DFT results

When WCs2Se4 in Pnma, no. 62 is calculated with HSE06, the computed Eg is 2.26 eV.